Simulation summary

| crystal | space group | system | theory | remark | result |
|---|---|---|---|---|---|
| TaAu5 | Cmmm | - | PBEsol | - | electronic density of states near the Fermi level (within about 0.2 eV) 0.729 states/eV per atom; polycrystalline shear modulus in the Voigt-Reuss-Hill approximation 35.61 GPa; Young's modulus (Voigt–Reuss–Hill average) 100.4 GPa; Poisson's ratio νH in the Hill approximation 0.409; polycrystalline longitudinal sound velocity 3.510 km/s; speed of sound (shear waves, polycrystal) 1.374 km/s |
| infinite-layer SrCuO2 | P4/mmm, tetragonal | uniaxial [100] strain of +0.75% | LDA | - | electronic density of states near the Fermi level (within about 0.2 eV) 0.181 states/eV per atom; ⟨vF⟩ 6.695 10⁵ m/s |
| rock-salt TaC | - | +1.5% shear, axes [001] and [110] | LDA (VWN) | - | electronic density of states near the Fermi level (within about 0.2 eV) 0.319 states/eV per atom; ⟨vF⟩ 9.301 10⁵ m/s |
| Ag2CdPbS2Se2 | Fmm2, orthorhombic | +1.2% shear, axes [100] and [010] | PBEsol | - | electronic density of states near the Fermi level (within about 0.2 eV) 0.224 states/eV per atom; E_strain 0.079 meV per atom; τ 0.080 GPa |
| ordered Ta1.5Nb1.5Ir | R32, rhombohedral | - | LDA | - | electronic density of states near the Fermi level (within about 0.2 eV) 0.577 states/eV per atom |
| Hf2ZrAl3 | Cmmm, orthorhombic | lattice parameters set to Hf2ZrIn3 values | HSE06 | - | electronic density of states near the Fermi level (within about 0.2 eV) 0.576 states/eV per atom |
| TiNbCAs | P63mc | - | PBEsol | - | electronic density of states near the Fermi level (within about 0.2 eV) 0.247 states/eV per atom; polycrystalline shear modulus in the Voigt-Reuss-Hill approximation 134.8 GPa; Young's modulus (Voigt–Reuss–Hill average) 331.5 GPa; C11 340.4 GPa; C12 116.6 GPa; C13 143.2 GPa |
| La2Pt2Mg | Immm, orthorhombic | - | PBEsol | - | electronic density of states near the Fermi level (within about 0.2 eV) 0.677 states/eV per atom; polycrystalline shear modulus in the Voigt-Reuss-Hill approximation 29.19 GPa; Young's modulus (Voigt–Reuss–Hill average) 78.88 GPa; Poisson's ratio νH in the Hill approximation 0.351; polycrystalline longitudinal sound velocity 3.573 km/s; speed of sound (shear waves, polycrystal) 1.712 km/s |
| MoCo2 | Cmcm, orthorhombic | at 5 GPa | mBEEF | - | electronic density of states near the Fermi level (within about 0.2 eV) 0.953 states/eV per atom |
| MgLaPdSi2 | I-4m2, tetragonal | - | HSE06 | - | electronic density of states near the Fermi level (within about 0.2 eV) 0.203 states/eV per atom |
| NbMo2Se2Te4 | P3m1, trigonal | - | HISS+SOC | - | electronic density of states near the Fermi level (within about 0.2 eV) 0.276 states/eV per atom |
| CoNiB2 | Amm2, orthorhombic | - | HSE12s | - | electronic density of states near the Fermi level (within about 0.2 eV) 0.302 states/eV per atom; ⟨vF⟩ 5.534 10⁵ m/s; polycrystalline shear modulus in the Voigt-Reuss-Hill approximation 154.1 GPa; Young's modulus (Voigt–Reuss–Hill average) 397.3 GPa; Poisson's ratio νH in the Hill approximation 0.289; polycrystalline longitudinal sound velocity 8.237 km/s |
| VFeF6 | R-3, rhombohedral | - | r2SCAN | doubtful: the run may have ended in a false, metastable or unconverged electronic or spin state | electronic density of states near the Fermi level (within about 0.2 eV) 0.514 states/eV per atom; spin polarization near the Fermi level -100 %; maximum atom-resolved spin moment 4.040 Bohr magnetons |
| CdY2Ag | P4/mmm, tetragonal | - | SG4 | - | electronic density of states near the Fermi level (within about 0.2 eV) 0.973 states/eV per atom; ⟨vF⟩ 2.868 10⁵ m/s |
| Hf3ZrCN3 | P3m1, trigonal | - | TPSS | - | electronic density of states near the Fermi level (within about 0.2 eV) 0.250 states/eV per atom |
| Ta3MoGe2C2 | P3m1, trigonal | - | SOGGA | - | electronic density of states near the Fermi level (within about 0.2 eV) 0.388 states/eV per atom |
| Ba2AgAu4As3 | P-4m2, tetragonal | lattice parameters set to Ba2AgAu4Sb3 values | mBEEF | - | electronic density of states near the Fermi level (within about 0.2 eV) 0.357 states/eV per atom |
| PtAu3 | C2/m, monoclinic | (001) biaxial strain, ε = -2.4% | optB88-vdW | - | electronic density of states near the Fermi level (within about 0.2 eV) 0.385 states/eV per atom; ⟨vF⟩ 8.041 10⁵ m/s |
| TaAl2 | Pmmn, orthorhombic | - | HSE06 | - | electronic density of states near the Fermi level (within about 0.2 eV) 0.405 states/eV per atom |
| ordered Ta0.5Nb0.5Ru2Pt | I4/mmm, tetragonal | - | HSE06 | - | electronic density of states near the Fermi level (within about 0.2 eV) 0.488 states/eV per atom; polycrystalline shear modulus in the Voigt-Reuss-Hill approximation 191.2 GPa; Young's modulus (Voigt–Reuss–Hill average) 476.0 GPa; C11 578.1 GPa; C12 126.8 GPa; C13 232.4 GPa |
| MgVFe4 | F-43m, cubic | lattice parameters set to MgTiFe4 values | PBEsol | doubtful | electronic density of states near the Fermi level (within about 0.2 eV) 0.774 states/eV per atom; spin polarization near the Fermi level -3.39 %; maximum atom-resolved spin moment 1.800 Bohr magnetons |
| Lu4SnC2Bi | P-6m2, hexagonal | - | WC | - | electronic density of states near the Fermi level (within about 0.2 eV) 0.350 states/eV per atom |
| MgZrRuAu | P4mm, tetragonal | - | rSCAN | - | electronic density of states near the Fermi level (within about 0.2 eV) 0.488 states/eV per atom; ⟨vF⟩ 4.828 10⁵ m/s |
| Ba4ZnIn | P4/mmm, tetragonal | - | r2SCAN | doubtful | electronic density of states near the Fermi level (within about 0.2 eV) 0.715 states/eV per atom |